Computed values

Ru(cyclo[CCHCHCHCHCH])(chd) adsorbed on Ru(0001) precovered with 7.5 CO per nm², 1.59 nm² cell, chd: 1,3-cyclohexadiene | RPBE//rev-vdW-DF2 (remark: the same calculation in rev-vdW-DF2 missed its lab check on clean surfaces) | formation energy (against Ru(s), CH4(g) and H2(g)): 16.55 eV | change in adsorption energy from the clean surface (positive if weaker): 2.30 eV
CH3NCH adsorbed on Mo(111) | optB88-vdW//rev-vdW-DF2 (remark: the same calculation in rev-vdW-DF2 missed its lab check) | formation energy (against CH4(g), NH3(g) and H2(g)): 1.27 eV
interstitial O in a-InGaZnO4 at a reduced density of 5.24 g/cm³, at a site where it rests at charge 0 as a peroxide ion, with O bonded to Ga at 1.99 Å, In at 2.21 Å, and O bonded to Zn at 2.07 Å, In at 2.25 Å, Zn at 2.29 Å, Fermi level at the conduction band minimum, against ½O2 | HSE06 (relaxed in HSE06) (remark: a learned potential made the glass; not checked against measurements, and a related check on crystals missed; one site in one model; a lower form of another sort isn't counted) | formation energy (charge -1): 0.41 eV
RhCl* on Si-precovered Rh(111), 15.9 Si nm⁻², 1.01 nm² of surface per periodic cell | rev-vdW-DF2 (remark: this method missed its lab check on clean surfaces) | formation energy (against Rh(s), HCl(g) and H2(g)): -1.34 eV | change in adsorption energy from the clean surface (positive if weaker): -1.57 eV